DFT results

compound, case, functional, remark, result
reaction Ru(tmm)(CO)3* → Ru(tmm)(CO)2* + CO* on Ru(10-15) precovered with 11.8 H per nm², "1.69 nm² cell, tmm: trimethylenemethane", harmonic transition-state theory on rev-vdW-DF2, "this method missed its lab check on clean surfaces' barriers; a ligand is bound by another atom than usual; may be too fast, as any rise to the separated fragments isn't counted", log10 of the forward rate constant in s⁻¹ at 200 °C 12.5; log10 of the forward rate constant in s⁻¹ at 300 °C 12.5; log10 of the forward rate constant in s⁻¹ at 400 °C 12.6
cyclo[C(CH₂CH₃)CH(O)CHCHCH]* → cyclo[C(CHCH₃)CH(O)CHCHCH]* + H* on Rh(100), -, harmonic transition-state theory on rev-vdW-DF2, this method missed its lab check on barriers, log10 of the forward rate constant in s⁻¹ at 200 °C 9.3; log10 of the forward rate constant in s⁻¹ at 300 °C 10.0; log10 of the forward rate constant in s⁻¹ at 400 °C 10.4; log10 of the backward rate constant in site⁻¹ s⁻¹ at 300 °C and unit coverages 7.3
the reaction Co(tmeda)Cl2* → Co(CH3N(CH2)CH2CH2N(CH3)CH3)Cl2* + H* on Co/Si-terminated CoSi(100) precovered with 5.1 CH3 per nm², "1.56 nm² cell, tmeda: tetramethylethylenediamine", harmonic transition-state theory on r2SCAN+rVV10//rev-vdW-DF2, "the same calculation in rev-vdW-DF2 missed its lab check on clean surfaces' barriers; the energy of spin polarization is rev-vdW-DF2's; the barrier may be too low, as DFT didn't follow the whole path; the slab's lower magnetic state isn't used; may be too fast, as any rise to the separated fragments isn't counted; may be off by tenths of an eV, from the treatment of spin", log10 of the forward rate constant in s⁻¹ at 200 °C -4.1; log10 of the forward rate constant in s⁻¹ at 300 °C -1.0; log10 of the forward rate constant in s⁻¹ at 400 °C 1.1
(CH₃)₃CNH₂(ads) → (CH₃)₃CNH(ads) + H(ads) on Mo(110) at a (CH₃)₃CN precoverage of 2.9 nm⁻², 1.75 nm² cell, harmonic transition-state theory on optB88-vdW//rev-vdW-DF2, "the same calculation in rev-vdW-DF2 missed its lab check on clean surfaces' barriers; may be too fast, as any rise to the separated fragments isn't counted", log10 of the forward rate constant in s⁻¹ at 200 °C 5.3; log10 of the forward rate constant in s⁻¹ at 300 °C 6.6; log10 of the forward rate constant in s⁻¹ at 400 °C 7.6; decadic logarithm of the reactive sticking coefficient at 300 °C in the absence of blocking by the layer -6.8
"elementary step Rh(PF₃)₂(ads) → Rh(PF₃)(ads) + PF₃(ads) on MnP-structured RhSi(011) (cell axes b < a < c) terminated by Si, at Si precoverage of 12.6 nm⁻²", 1.58 nm² cell, harmonic transition-state theory on RPBE//rev-vdW-DF2, "the barrier may be too high, as the path starts above the reactants' lowest state; the search may have missed a lower arrangement of the layer", log10 of the forward rate constant in s⁻¹ at 200 °C 3.0; log10 of the forward rate constant in s⁻¹ at 300 °C 4.8; log10 of the forward rate constant in s⁻¹ at 400 °C 6.0; log10 of the backward rate constant in site⁻¹ s⁻¹ at 300 °C and unit coverages 4.6
CH₃C(O)CHC(CH₂)O(a) → CH₂C(O)CHC(CH₂)O(a) + H(a) on RuAl(110)-Al/Ru, -, harmonic transition-state theory on RPBE//rev-vdW-DF2, -, log10 of the forward rate constant in s⁻¹ at 200 °C 9.2; log10 of the forward rate constant in s⁻¹ at 300 °C 9.8; log10 of the forward rate constant in s⁻¹ at 400 °C 10.2; log10 of the backward rate constant in site⁻¹ s⁻¹ at 300 °C and unit coverages 9.2
elementary step MoO₂Cl₂* → MoOCl₂* + O* on the Si termination of Mo₃Si(110) at 17.7 nm⁻² Mo precoverage, 1.35 nm² cell, harmonic transition-state theory on optB88-vdW//rev-vdW-DF2, "the same calculation in rev-vdW-DF2 missed its lab check on clean surfaces' barriers; an adsorbed state may be short-lived; it may split as it lands; the barrier may be far too high, as the path may not begin at the reactant's lowest pose; may be too fast, as any rise to the separated fragments isn't counted", log10 of the forward rate constant in s⁻¹ at 200 °C 7.3; log10 of the forward rate constant in s⁻¹ at 300 °C 8.2; log10 of the forward rate constant in s⁻¹ at 400 °C 8.8
scission of surface-bound Zn(C₂H₅)₂ into surface-bound Zn(C₂H₅) and C₂H₅ on Ni(111), -, harmonic transition-state theory on rev-vdW-DF2, "this method missed its lab check on barriers; it probably has a faster way to split; no saddle, as the path falls straight to the products", log10 of the forward rate constant in s⁻¹ at 200 °C 11.6; log10 of the forward rate constant in s⁻¹ at 300 °C 11.6; log10 of the forward rate constant in s⁻¹ at 400 °C 11.7; log10 of the backward rate constant in site⁻¹ s⁻¹ at 300 °C and unit coverages 3.7; log10 of the probability of reaction per surface impingement from the gas at 300 °C 0.0
CH₃CH(CH₂)CH₃–H bond-breaking step CH₃CH(CH₃)CH₃* → CH₃CH(CH₂)CH₃* + H* on Al-terminated D023-ZrAl₃(110), -, harmonic transition-state theory on optB88-vdW//rev-vdW-DF2, the same calculation in rev-vdW-DF2 missed its lab check on barriers, log10 of the forward rate constant in s⁻¹ at 200 °C -2.1; log10 of the forward rate constant in s⁻¹ at 300 °C 0.3; log10 of the forward rate constant in s⁻¹ at 400 °C 2.0; log10 of the backward rate constant in site⁻¹ s⁻¹ at 300 °C and unit coverages 1.7; log10 of the probability of reaction per surface impingement from the gas at 300 °C -11.2
reaction Ir(C2H4)2(Cp)* → Ir(cyclo[CCHCHCHCH])(C2H4)2* + H* on Ir(111) precovered with 5.6 NH per nm², 1.61 nm² cell, harmonic transition-state theory on rev-vdW-DF2, "this method missed its lab check on clean surfaces' barriers; the layer rearranges into a lower form than its reference; counts from the reactant's rearranged layer; the search may have missed a lower arrangement of the layer; may be too fast, as any rise to the separated fragments isn't counted", log10 of the forward rate constant in s⁻¹ at 200 °C 7.0; log10 of the forward rate constant in s⁻¹ at 300 °C 8.0; log10 of the forward rate constant in s⁻¹ at 400 °C 8.6
"CH₃CH₂CH₂* dissociation into CH₃CHCH₂* + H* on ScSi(010) (Sc/Si termination, c < a < b setting)", -, harmonic transition-state theory on r2SCAN+rVV10//rev-vdW-DF2, the same calculation in rev-vdW-DF2 missed its lab check on barriers, log10 of the forward rate constant in s⁻¹ at 200 °C 5.5; log10 of the forward rate constant in s⁻¹ at 300 °C 6.9; log10 of the forward rate constant in s⁻¹ at 400 °C 7.9; log10 of the backward rate constant in site⁻¹ s⁻¹ at 300 °C and unit coverages 9.7
the reaction Ni(tmeda)Cl2* + AlCl3* → Ni(tmeda)Cl* + AlCl4* on Al-terminated NiAl(100), tmeda: tetramethylethylenediamine, harmonic transition-state theory on optB88-vdW//rev-vdW-DF2, the same calculation in rev-vdW-DF2 missed its lab check on barriers, log10 of the forward rate constant in site⁻¹ s⁻¹ at 200 °C and unit coverages 10.0; log10 of the forward rate constant in site⁻¹ s⁻¹ at 300 °C and unit coverages 10.4; log10 of the forward rate constant in site⁻¹ s⁻¹ at 400 °C and unit coverages 10.7; log10 of the backward rate constant in site⁻¹ s⁻¹ at 300 °C and unit coverages 11.7